| compound | functional | remark | result |
|---|---|---|---|
| reaction Mo((CH3)3CN)2(N(CH3)2)* → Mo((CH3)3CN)2* + N(CH3)2* on Mo(110) | r2SCAN+rVV10//rev-vdW-DF2 | the same calculation in rev-vdW-DF2 missed its lab check | activation barrier relative to the adsorbed reactant 0.47 eV |
| the reaction CH3C(O)NCH* → CH3C(O)NC* + H* on Ru(0001) | r2SCAN+rVV10//rev-vdW-DF2 | the same calculation in rev-vdW-DF2 missed its lab check | activation barrier relative to the adsorbed reactant 0.56 eV |
| reaction CH* → C* + H* on Si-terminated CoSi$_{2}$(111) | RPBE//rev-vdW-DF2 | the surface itself rearranges | activation barrier relative to the adsorbed reactant 1.32 eV |
| bond scission of adsorbed C$_{2}$H$_{5}$ that gives CH$_{3}$* and CH$_{2}$* on Si-terminated MoSi$_{2}$(112) with the tetragonal crystal structure | rev-vdW-DF2 | this method missed its lab check | activation barrier relative to the adsorbed reactant 2.50 eV |
| the reaction C2H4* → 2 CH2* on Rh(211) | r2SCAN+rVV10//rev-vdW-DF2 | the same calculation in rev-vdW-DF2 missed its lab check; the slab's lower magnetic state isn't used | activation barrier relative to the adsorbed reactant 1.17 eV; transition-state energy referenced to the vapour-phase reactant -0.71 eV |
| the reaction CoCp2* → Co(cyclo[CCHCHCHCH])(Cp)* + H* on Al/Co-terminated CoAl(110) | r2SCAN+rVV10//rev-vdW-DF2 | the same calculation in rev-vdW-DF2 missed its lab check; the program warned about an electronic state; the slab's lower magnetic state isn't used | activation barrier relative to the adsorbed reactant 0.14 eV |
| bond scission in HfCl$_{3}$* yielding HfCl$_{2}$* + Cl* on Si-terminated HfSi(210) (axes chosen so that b < c < a) | rev-vdW-DF2 | this method missed its lab check | activation barrier relative to the adsorbed reactant 0.81 eV |
| decomposition of the AlH adsorbate to Al and H adatoms on cobalt (0001) | r2SCAN+rVV10//rev-vdW-DF2 | the same calculation in rev-vdW-DF2 missed its lab check; the saddle is mainly another motion than the bond's breaking | activation barrier relative to the adsorbed reactant 0.70 eV |